Simulation summary

Al4PAs3 (No. 115); r2SCAN-L; calculated smallest direct gap: 1.720 eV
PbSe2 (No. 140), ε_[100] = -0.75%, uniaxial; LAK; calculated smallest direct gap: 0.869 eV
Rb2Li2TeSe (Imma); DFT (LDA); calculated smallest direct gap: 2.339 eV
Ga6Se5S (No. 156), ε_[1-100] = +2.4%, uniaxial; HSE06+D3(BJ); calculated smallest direct gap: 1.598 eV; energy relative to the unstrained cell: 4.041 meV/atom; uniaxial stress, positive in tension: 2.326 GPa
CsKRb2Li4Te4 (No. 107), ε_biax = +1.5% in the (001) plane, all other strains zero; DFT-PBEsol; calculated smallest direct gap: 2.284 eV
LaBiAl2O6 (No. 44); LAK; calculated smallest direct gap: 4.449 eV
Ge3SnO8 (No. 47); DFT-PBEsol; calculated smallest direct gap: 1.043 eV
Sr4SeS2Te (Pmmm), on the lattice of Ba4SeS2Te; hybrid DFT (HSE06); calculated smallest direct gap: 3.158 eV